DFT results

AgCo (11-20) in R-3m, rhombohedral, 9.5 Å slab by r2SCAN meta-GGA → net magnetization 0.97 Bohr magnetons per atom
PdNiGe in P4/nmm, (100) surface, 7.2 Å film by DFT (PBE) (remark: doubtful: it includes the strain energy of another functional's geometry) → γ_surf 1.58 J/m^2